At the r²SCAN level, La2CF [R-3m] shows an elastic modulus c11 of 156 GPa, an elastic modulus c12 of 52.8 GPa, an elastic modulus c13 of 58.8 GPa, an elastic modulus c33 of 92.7 GPa, an elastic modulus c44 of 50.3 GPa and an elastic modulus c14 of 13.6 GPa. At the r²SCAN level, BaSrNi2As4 [Amm2] shows a ρλ figure of merit along the worst transport axis of 59.4 ×10⁻¹⁶ Ω m².